Compound & Symmetry & Case & Functional & Remark & Result \\
\hline
monoclinic HfO2 & P21/c & Ti on Hf's site next to interstitial N, charge +2, spin 1/2, about C1 symmetry, nucleus: Hf with 7 O at 2.06 to 2.28 Å and 1 N at 2.43 Å, 2.43 Å from the atom with the most spin & hybrid DFT (HSE06) & the isotropic part lacks core polarization & Hf-177 isotropic HFCC -7.47 MHz; ¹⁷⁷Hf dipolar HFC A$_{dip}$ (A∥ = A$_{iso}$ + 2A_dip) -0.59 MHz \\
amorphous Ta$_2$O$_5$ bearing 4.7 OH groups per square nanometer & - & O atom (in C6H15O3Ti; bonded to C and Ti; one of 2 alike) of the adsorbed product of the step O-Ti(OiPr)3* + H2O → O-Ti(OH)(OiPr)2* + iPrOH (earlier: Ti(OiPr)4 binds at O-H and loses OiPr as iPrOH), areal coverage of 0.79 per square nanometer & r2SCAN+rVV10 & one small patch, and a learned potential made the glass; the surface is metastable, as it has a lower form; the product may have lower forms & r(O-C) 1.43 Å; r(O-Ti) 1.83 Å; vertical position with respect to the top non-H surface atom prior to adsorption 0.1 Å \\
atomic Cl adsorbed on Si-terminated IrSi(011) (axes b < a < c) precovered with 12.7 F per nm² & - & 1.57 nm² cell & rev-vdW-DF2 & the surface itself rearranges; the layer rearranges into a lower form than its reference; an adsorbed state may be short-lived; the search may have missed a lower arrangement of the layer; may include a further rebuilding of the surface; the layer is metastable & shortest Cl–Si bond length between adsorbate and surface 2.20 Å; shortest Cl–Ir bond length between adsorbate and surface 2.44 Å \\
V on Zr's site in amorphous Ni50Zr50 & - & mean over sites & DFT (r2SCAN) & a learned potential made the glass & net Bader charge of V 0.56 e; V$_B$(V) 13.9 Å3; magnetic moment on V 1.90 μ_B; d$_{min}$(V–X), X = any neighbouring atom 2.46 Å \\
pristine β-Si$_3$N$_4$(0001) & - & B atom (in B2H5; bonded to 3 H and B, and to N of the surface; B-B 1.85 Å, B-surface N 1.54 Å) of reacted B2H6 (split into B2H5 (on N and Si) and H (on Si)), areal coverage of 0.67 per square nanometer & PBEsol ΔSCF on r2SCAN+rVV10 geometries & not checked against measurements; the surface is metastable, as it has a lower form; other products may be lower & BE(B 1s) − BE(B 1s, B bonded to 4 H and B in B$_2$H$_6$ gas) -0.30 eV \\
clean Co(0001) & - & ordered monolayer of the carboxylic acid C8H8O2 (R-COOH → RCOO* + ½ H2, R = benzyl), packing density 3.17 molecules/nm², 1 per supercell & rev-vdW-DF2 & this kind of calculation missed its lab check; such tilts were far too large & angle between the chain axis and the surface normal 73 deg \\
AlCpCl2 adsorbed on Al-terminated D023-ZrAl3(110) & - & - & rev-vdW-DF2 & this method missed its lab check on binding energies & harmonic Gibbs free energy of adsorption at 10 Pa and 200 °C -0.99 eV; harmonic Gibbs free energy of adsorption at 10 Pa and 300 °C -0.72 eV; harmonic Gibbs free energy of adsorption at 10 Pa and 400 °C -0.45 eV \\
4H-silicon carbide & #186 & O$_{C}$-Ga$_{Si}$, 4H polytype, -1 charge state, at the C site with 4 Si neighbors at 1.89 Å and the Si site with 4 C neighbors at 1.89–1.90 Å & DFT (r2SCAN) & such values missed their lab check & initial-state ΔBE(Si 2p) vs. defect-free crystal (single atom at r = 3.1 Å from defect center) -0.47 eV; C 1s ΔBE (initial state, defective minus perfect crystal, 2-atom average at 3.5 Å from the defect center) -0.51 eV; initial-state ΔBE(Si 2p) vs. defect-free crystal (single atom at r = 3.5 Å from defect center) -0.54 eV; initial-state ΔBE(Si 2p) vs. defect-free crystal (single atom at r = 3.6 Å from defect center) -0.24 eV; C 1s ΔBE (initial state, defective minus perfect crystal, 2-atom average at 3.7 Å from the defect center) -0.32 eV; initial-state ΔBE(Si 2p) vs. defect-free crystal (single atom at r = 4.0 Å from defect center) -0.47 eV \\